Calculated properties

Within r²SCAN, the nitrogen-vacancy–fluorine complex near the interface of Al2SiO5-capped GaN(0001) (1.5 Å from the Al2SiO5/Ga-face GaN(0001) interface (interface 1), on the GaN side) (remark: one site in one model; its depth differs with its charge; not checked against measurements) is found to have a binding energy Eb referenced to an isolated F atom, positive for a bound state, with the defect charge unchanged at 0 of 5.27 eV.

a Ga dangling bond with N_3 back-bonding and an added F, near the Si3N4/GaN interface on the polar faces (0.6 Å from the Si3N4/Ga-face GaN(0001) interface (interface 1), on the GaN side) was studied in HISS (remark: one site in one model; the site was built around H, so may be tight; a lower structure may be missing; the passivant also bonds to other atoms; not checked against measurements), where its binding energy Eb referenced to an isolated F atom, positive for a bound state, with the defect charge unchanged at 0 equals 6.31 eV and its F removal energy referenced to the free atom at EF = (Ec + Ev)/2 of GaN (positive if bound) equals 5.22 eV.

a near-interface Si dangling bond (three O neighbours) with an extra F, SiO2 on Si(111) (within non-crystalline SiO2, 4.8 Å from interface no. 2) was studied in r²SCAN (remark: one site in one model; the site was built around H, so may be tight; a lower structure may be missing; not checked against measurements), where its binding energy Eb referenced to an isolated F atom, positive for a bound state, with the defect charge unchanged at 0 equals 7.11 eV, its fluorine binding energy referenced to the free atom for a Fermi level at the silicon valence band edge (positive when bound) equals 7.11 eV, its Eb vs. free F atom (EF at Si midgap, positive if bound) equals 7.11 eV and its fluorine binding energy referenced to the free atom for a Fermi level at the silicon conduction band edge (positive when bound) equals 7.11 eV.

Within r²SCAN, (V_N + F) near the interface of polar-oriented GaN with overlying SiO2 (3.9 Å from the SiO2/Ga-face GaN(0001) interface (interface 1), on the GaN side) (remark: one site in one model; not checked against measurements) is found to have a binding energy Eb referenced to an isolated F atom, positive for a bound state, with the defect charge unchanged at +2 of 6.46 eV, a binding energy Eb referenced to an isolated F atom, positive for a bound state, with the defect charge unchanged at +1 of 4.31 eV, a binding energy Eb referenced to an isolated F atom, positive for a bound state, with the defect charge unchanged at 0 of 4.78 eV, an energy cost of removing the bound F as a free atom with the Fermi energy at the valence band edge Ev of GaN of 6.42 eV, a F removal energy referenced to the free atom at EF = (Ec + Ev)/2 of GaN (positive if bound) of 5.24 eV and an energy gain on capture of a neutral F atom from vacuum (Fermi level at the GaN conduction-band minimum, positive if exothermic) of 4.78 eV.

Within HSE, an O vacancy with added F near the interface of monoclinic HfO2(001) on amorphous SiO2 (0.6 Å into the amorphous SiO2 from interface 1) (remark: one site in one model; includes a wider rearrangement of the stack; its depth differs with its charge; not checked against measurements) is found to have a binding energy Eb referenced to an isolated F atom, positive for a bound state, with the defect charge unchanged at -1 of 5.61 eV and a binding energy (positive if bound) relative to a free F atom (Fermi level at the CBM of monoclinic HfO2) of 5.61 eV.

Within r²SCAN, an O-vacancy–F complex near the interface of Hf0.5Zr0.5O2 on SiO2 on Si(001) (0.1 Å into the amorphous SiO2 from interface 2, the first interface of SiO2 with Hf0.5Zr0.5O2) (remark: one site in one model; not checked against measurements) is found to have a binding energy Eb referenced to an isolated F atom, positive for a bound state, with the defect charge unchanged at +1 of 7.13 eV, a fluorine binding energy referenced to the free atom for a Fermi level at the silicon valence band edge (positive when bound) of 6.47 eV, an Eb vs. free F atom (EF at Si midgap, positive if bound) of 6.85 eV and a fluorine binding energy referenced to the free atom for a Fermi level at the silicon conduction band edge (positive when bound) of 7.12 eV.

an O vacancy with added F near the interface of Al-doped HfO2/SiO2 on Si(001) (0.5 Å into the amorphous SiO2 from interface 2, the first interface of SiO2 with HfO2) was studied in HSE (remark: one site in one model; not checked against measurements), where its binding energy Eb referenced to an isolated F atom, positive for a bound state, with the defect charge unchanged at 0 equals 3.39 eV.

Within r²SCAN, Al replacing Ga, plus added F, near the interface of an amorphous HfO2 layer on amorphous InGaZnO4 (within non-crystalline InGaZnO4, 2.9 Å from interface no. 1) (remark: one site in one model; its depth differs with its charge; not checked against measurements) is found to have a binding energy of F relative to a free F atom (positive if bound), Fermi level at midgap of amorphous InGaZnO4 of 2.95 eV and a detachment energy of fluorine as a free atom when the Fermi level lies at the conduction band edge of amorphous InGaZnO4 of 3.71 eV.

Within HISS, an ordinary Si-Si bond with an additional fluorine atom close to the interface between SiO2 and Si0.75Ge0.25(001) coherently strained to Si (1.6 Å deep in Si0.75Ge0.25, measured from interface 1) (remark: one site in one model; its depth differs with its charge; not checked against measurements) is found to have a binding energy Eb referenced to an isolated F atom, positive for a bound state, with the defect charge unchanged at 0 of 3.31 eV and an energy gain on capture of a neutral F atom from vacuum (Fermi level at the Si0.75Ge0.25 conduction-band minimum, positive if exothermic) of 3.95 eV.

Within r²SCAN, the oxygen-vacancy–fluorine complex near the interface of Al2O3-capped GaN(0001) (2.7 Å into amorphous Al2O3 from interface 1 (Ga face, (0001), of GaN)) (remark: one site in one model; includes a wider rearrangement of the stack; a lower structure may be missing; not checked against measurements) is found to have an energy cost of removing the bound F as a free atom with the Fermi energy at the valence band edge Ev of GaN of 3.20 eV, a F removal energy referenced to the free atom at EF = (Ec + Ev)/2 of GaN (positive if bound) of 4.38 eV and an energy gain on capture of a neutral F atom from vacuum (Fermi level at the GaN conduction-band minimum, positive if exothermic) of 5.56 eV.

Within HSE, a near-interface Ge dangling bond (three O neighbours) with an extra F, GeO2 on Ge(001) (within non-crystalline GeO2, 3.6 Å from interface no. 2) (remark: one site in one model; the site was built around H, so may be tight; a lower structure may be missing; not checked against measurements) is found to have a fluorine binding energy referenced to the free atom for a Fermi level at the germanium valence band edge (positive when bound) of 5.10 eV and a fluorine binding energy referenced to the free atom for a Fermi level at the germanium conduction band edge (positive when bound) of 5.08 eV.

A Si dangling bond (backed by two Si and one Ge, a model of the Pb1 centre) with added F near the interface of SiO2 on Si0.5Ge0.5(001) pseudomorphic to Si (1.0 Å deep in Si0.5Ge0.5, measured from interface 1) was studied in HSE (remark: one site in one model; the site was built around H, so may be tight; a lower structure may be missing; not checked against measurements), where its binding energy Eb referenced to an isolated F atom, positive for a bound state, with the defect charge unchanged at 0 equals 5.35 eV, its energy cost of removing the bound F as a free atom with the Fermi energy at the valence band edge Ev of Si0.5Ge0.5 equals 5.35 eV, its F removal energy referenced to the free atom at EF = (Ec + Ev)/2 of Si0.5Ge0.5 (positive if bound) equals 5.35 eV and its energy gain on capture of a neutral F atom from vacuum (Fermi level at the Si0.5Ge0.5 conduction-band minimum, positive if exothermic) equals 5.12 eV.

an N vacancy with added F near the Si3N4/Si(001) interface (within non-crystalline Si3N4, 2.1 Å from interface no. 1) was studied in HSE (remark: one site in one model; a lower state of another sort isn't counted; includes a wider rearrangement of the stack; the defect moves or rebonds away from this site; not checked against measurements), where its fluorine binding energy referenced to the free atom for a Fermi level at the silicon valence band edge (positive when bound) equals 7.04 eV and its Eb vs. free F atom (EF at Si midgap, positive if bound) equals 7.61 eV.

Within HISS, defect complex of an oxygen vacancy and an added fluorine atom near the a-HfO2/a-Al2O3 heterointerface (within non-crystalline Al2O3, 1.9 Å from interface no. 1) (remark: one site in one model; not checked against measurements) is found to have a binding energy Eb referenced to an isolated F atom, positive for a bound state, with the defect charge unchanged at +1 of 7.40 eV and a detachment energy of fluorine as a free atom when the Fermi level lies at the conduction band edge of amorphous HfO2 of 5.18 eV.

Within r²SCAN, N replacing O, plus added F, near the interface of an amorphous Al2O3 layer on amorphous InGaZnO4 (within non-crystalline InGaZnO4, 6.5 Å from interface no. 1) (remark: one site in one model; includes a wider rearrangement of the stack; its depth differs with its charge; an unsure charge correction; not checked against measurements) is found to have a binding energy Eb referenced to an isolated F atom, positive for a bound state, with the defect charge unchanged at +4 of 4.66 eV.

Within r²SCAN, an N dangling bond (backed by two Ga and one Al) with added F near the interface of Al2O3 on Al0.25Ga0.75N(0001) (1.3 Å into the Al0.25Ga0.75N from interface 2, the N face, (000-1), of Al0.25Ga0.75N against Al2O3) (remark: one site in one model; the site was built around H, so may be tight; a lower structure may be missing; not checked against measurements) is found to have a binding energy Eb referenced to an isolated F atom, positive for a bound state, with the defect charge unchanged at 0 of 2.49 eV and an energy cost of removing the bound F as a free atom with the Fermi energy at the valence band edge Ev of Al0.25Ga0.75N of 2.49 eV.